Simulation summary

LDA run on CuAl7 (Cm), Ge substituting for Al (next to 8 Al and 4 Cu), 1 in 42 finished: DOS near EF (about ±0.4 eV) = 0.343 states/eV per atom
PBEsol run on cassiterite (SnO2), As_O defect, 1 of 16 replaced finished: maximum local spin moment = 0.334 Bohr magnetons
HSE06 run on Ba5Au2Ga (I4/mcm), neutral Vac_Ga defect, 32-site supercell, all Δμ = 0 relative to the elemental phases (remark: doubtful: it includes the strain energy of another functional's geometry) finished: defect formation enthalpy ΔHf = 1.0 eV
r²SCAN+D3(BJ)-ATM run on CuB2C8N8 (C2/m), sheet, 2 layers finished: conduction band minimum below the vacuum level = 7.6 eV
r2SCAN run on Na3LiH12Si8O24 (P1) finished: volumetric mass density = 2.280 g/cm^3, nearest-neighbor distance averaged over all atoms = 1.398 Å, a-axis length = 7.076 Å, b = 8.619 Å, lattice parameter c = 9.761 Å, average distance from Na to its 5 nearest neighbors = 2.368 Å
r²SCAN+SOC run on Ti3Ir2In3 (P-62m), Nb_Ti defect, 1 of 9 replaced (remark: doubtful: it includes the strain energy of another functional's geometry) finished: substitutional energy = 0.9 eV
AM05 run on Zr2SbP (P63/mmc), Sc_Zr defect, 1 of 16 replaced finished: DOS near EF (about ±0.4 eV) = 0.383 states/eV per atom
PET-OMat-S+D3(BJ) (machine-learned potential) run on KSe (P-62m), neutral K vacancy (site 1 of 2), 36-atom cell, K-rich finished: defect formation enthalpy ΔHf = 2.7 eV